Computed values

Calculations on monoclinic CoMnSeO$_6$ [C2/c, No. 15] (at T = 300 K) with r2SCAN+U yield a κ-weighted median phonon group velocity for transport along the least conductive direction of 2.5 km/s and a median heat-carrier lifetime in the least thermally conductive direction of 13 ps. With r2SCAN+rVV10, we obtain for MnPtS4 [C2/m] (at 300 K) a κ-weighted median phonon group velocity for transport along the least conductive direction of 0.73 km/s and a median heat-carrier lifetime in the least thermally conductive direction of 50 ps. With r2SCAN+rVV10, we obtain for Sr2Ca2Sb2O [I4/mmm] (at 600 K) a κ-weighted median phonon group velocity for transport along the least conductive direction of 1.7 km/s and a median heat-carrier lifetime in the least thermally conductive direction of 8.0 ps. With r2SCAN+rVV10, we obtain for TiSe3 [P21/m] (at 300 K) a κ-weighted median phonon group velocity for transport along the least conductive direction of 1.6 km/s and a median heat-carrier lifetime in the least thermally conductive direction of 39 ps.